Mg2Au4GaSn in R-3m by r2SCAN -> hyperbolic bandwidth 0.00 eV, absorptive part ε_2 of the interband dielectric function averaged from 800 to 2500 nm 66
monoclinic Ca₂Ir₂Ga₃Al in Cm, No. 8 by r2SCAN -> hyperbolic bandwidth 0.00 eV, absorptive part ε_2 of the interband dielectric function averaged from 800 to 2500 nm 27
hexagonal SrIr₃Ge₂ in P6/mmm, No. 191 by r2SCAN -> hyperbolic bandwidth 0.00 eV, absorptive part ε_2 of the interband dielectric function averaged from 800 to 2500 nm 27
tetragonal YSc₂Pt₃ in P4/mmm, No. 123 by r2SCAN -> hyperbolic bandwidth 0.00 eV, absorptive part ε_2 of the interband dielectric function averaged from 800 to 2500 nm 13
monoclinic La₆P₂TeSe₃ in C2/m, No. 12 by r2SCAN+rVV10 -> hyperbolic bandwidth 0.00 eV, absorptive part ε_2 of the interband dielectric function averaged from 800 to 2500 nm 8.5
monoclinic Y₆AsP₃Se₂ in C2/m, No. 12 by r2SCAN -> hyperbolic bandwidth 0.00 eV, absorptive part ε_2 of the interband dielectric function averaged from 800 to 2500 nm 1.3
monoclinic Ti₅Nb₂Mo₅ in C2/m, No. 12 by r2SCAN -> hyperbolic bandwidth 0.00 eV, absorptive part ε_2 of the interband dielectric function averaged from 800 to 2500 nm 63
LaPd3Ga in Imma by r2SCAN -> hyperbolic bandwidth 0.00 eV, absorptive part ε_2 of the interband dielectric function averaged from 800 to 2500 nm 37
orthorhombic Nb₈Ga in Fmmm, No. 69 by r2SCAN -> hyperbolic bandwidth 0.00 eV, absorptive part ε_2 of the interband dielectric function averaged from 800 to 2500 nm 85
tetragonal Zr₂Ni₉Sn in P4/mmm, No. 123 by r2SCAN -> hyperbolic bandwidth 0.00 eV, absorptive part ε_2 of the interband dielectric function averaged from 800 to 2500 nm 43
orthorhombic Y₂NiAg₃ in Pmm2, No. 25 by r2SCAN -> hyperbolic bandwidth 0.00 eV, absorptive part ε_2 of the interband dielectric function averaged from 800 to 2500 nm 37
monoclinic La₃Sc₂Se₇ in C2/m, No. 12 by r2SCAN+rVV10 -> hyperbolic bandwidth 0.41 eV, absorptive part ε_2 of the interband dielectric function averaged from 800 to 2500 nm 3.6
orthorhombic YCu₄Si₂ in Cmmm, No. 65 by r2SCAN -> hyperbolic bandwidth 0.00 eV, absorptive part ε_2 of the interband dielectric function averaged from 800 to 2500 nm 24
orthorhombic BaCa₅Ag₆ in Cmmm, No. 65 by r2SCAN -> hyperbolic bandwidth 0.00 eV, absorptive part ε_2 of the interband dielectric function averaged from 800 to 2500 nm 14
monoclinic ZnAl in Cm, No. 8 by r2SCAN -> hyperbolic bandwidth 0.00 eV, absorptive part ε_2 of the interband dielectric function averaged from 800 to 2500 nm 32
tetragonal MgIn₉Bi₂ in P4/mmm, No. 123 by r2SCAN -> hyperbolic bandwidth 0.00 eV, absorptive part ε_2 of the interband dielectric function averaged from 800 to 2500 nm 92
monoclinic Pt₂CuZn₄ in P2₁/c, No. 14 by r2SCAN -> hyperbolic bandwidth 0.00 eV, absorptive part ε_2 of the interband dielectric function averaged from 800 to 2500 nm 29
hexagonal ThNi₅ in P6/mmm, No. 191 by r2SCAN -> hyperbolic bandwidth 0.00 eV, absorptive part ε_2 of the interband dielectric function averaged from 800 to 2500 nm 48
Fe7Co in Immm by r2SCAN -> hyperbolic bandwidth 0.00 eV, absorptive part ε_2 of the interband dielectric function averaged from 800 to 2500 nm 19
tetragonal Sr₂AgSn₅ in I4mm, No. 107 by r2SCAN -> hyperbolic bandwidth 0.00 eV, absorptive part ε_2 of the interband dielectric function averaged from 800 to 2500 nm 46
tetragonal La₂ZnGa in P4/mmm, No. 123 by r2SCAN -> hyperbolic bandwidth 0.00 eV, absorptive part ε_2 of the interband dielectric function averaged from 800 to 2500 nm 37
tetragonal SrIr₄In₈ in I4/mmm, No. 139 by r2SCAN -> hyperbolic bandwidth 0.01 eV, absorptive part ε_2 of the interband dielectric function averaged from 800 to 2500 nm 39
Pt3Zn2Al in P-3m1 by r2SCAN -> hyperbolic bandwidth 0.00 eV, absorptive part ε_2 of the interband dielectric function averaged from 800 to 2500 nm 10
orthorhombic Mg₅Ag₆ in Immm, No. 71 by r2SCAN -> hyperbolic bandwidth 0.00 eV, absorptive part ε_2 of the interband dielectric function averaged from 800 to 2500 nm 45
Y5ZnGa2 in I4/mcm by r2SCAN -> hyperbolic bandwidth 0.00 eV, absorptive part ε_2 of the interband dielectric function averaged from 800 to 2500 nm 41
monoclinic dicopper antimonide (Cu₂Sb) in C2/m, No. 12 by r2SCAN+rVV10 -> hyperbolic bandwidth 0.00 eV, absorptive part ε_2 of the interband dielectric function averaged from 800 to 2500 nm 45
hexagonal MgNi₆As₃P in P6̄m2, No. 187 by r2SCAN -> hyperbolic bandwidth 0.00 eV, absorptive part ε_2 of the interband dielectric function averaged from 800 to 2500 nm 45
trigonal Fe₅Sn in P3̄m1, No. 164 by r2SCAN -> hyperbolic bandwidth 0.00 eV, absorptive part ε_2 of the interband dielectric function averaged from 800 to 2500 nm 32
Fe4Ge in I4/m by r2SCAN -> hyperbolic bandwidth 0.00 eV, absorptive part ε_2 of the interband dielectric function averaged from 800 to 2500 nm 32
monoclinic Ca₈Ag₂Bi in C2/m, No. 12 by r2SCAN -> hyperbolic bandwidth 0.00 eV, absorptive part ε_2 of the interband dielectric function averaged from 800 to 2500 nm 33
orthorhombic CaIr₂Al₃ in Cmcm, No. 63 by r2SCAN -> hyperbolic bandwidth 0.00 eV, absorptive part ε_2 of the interband dielectric function averaged from 800 to 2500 nm 39
tetragonal MgAg₂Sb in I4/mmm, No. 139 by r2SCAN -> hyperbolic bandwidth 0.00 eV, absorptive part ε_2 of the interband dielectric function averaged from 800 to 2500 nm 28